First-principles data

With r2SCAN+rVV10//rev-vdW-DF2, we obtain for HCl adsorbed on the Mo(321) surface precovered with 7.2 × 10^14 Cl atoms/cm² (surface cell area 1.11 nm²) (remark: the same calculation in rev-vdW-DF2 missed its lab check on clean surfaces; an adsorbed state may be short-lived; it binds differently on the clean surface) an adsorption energy relative to that on the clean surface (positive = destabilized) of 0.26 eV. Calculations on AlH(CH3)2 on Al-terminated θ-CuAl2(001) with 6.8 preadsorbed I atoms per nm² (surface cell area 1.46 nm²) with rev-vdW-DF2 (remark: this method missed its lab check on clean surfaces; the surface itself rearranges; an adsorbed state may be short-lived; it binds differently on the clean surface) yield an adsorption energy relative to that on the clean surface (positive = destabilized) of 0.42 eV.